Computed values

Compound	Symmetry	System	Theory	Remark	Result
BAs	F-43m	Cd on B's site at the As core of the 30° Shockley partial, Burgers vector 1/6⟨112⟩, line along ⟨110⟩, glide plane (111), core structure: glide set, with its core atoms paired along the line, one defect per 13.5 Å of line	r2SCAN	not checked against measurements; includes the potential of a charged line, which depends on the cell	(0/-1) transition level above the bulk valence band maximum for the defect at the dislocation core 0.19 eV
cubic BP	F4̄3m	P-core 30° Shockley partial with P on the B site,, Burgers vector 1/6⟨112⟩, line along ⟨110⟩, glide plane (111), core structure: glide set, with its core atoms paired along the line, one defect per 12.8 Å of line	HSE06 on r2SCAN geometries	not checked against measurements	ε(+1/0) − E_VBM in the bulk 1.65 eV
cubic InP	F4̄3m	Ni_In at the P core of the 30° Shockley partial dislocation, Burgers vector 1/6⟨112⟩, line along ⟨110⟩, glide plane (111), core structure: glide set, with its core atoms paired along the line, one defect per 16.7 Å of line	r2SCAN	not checked against measurements	ε(0/-1) − E_VBM in the bulk 0.40 eV
cubic GaAs	F4̄3m	interstitial H atom at the Ga-type core of the Frank partial of vacancy character, Burgers vector b = 1/3⟨111⟩, dislocation line ∥ ⟨110⟩, stacking fault plane (111), most stable core found, defect spacing along the line 16.0 Å	r2SCAN	not checked against measurements	ε(+1/-1) − E_VBM in the bulk 0.70 eV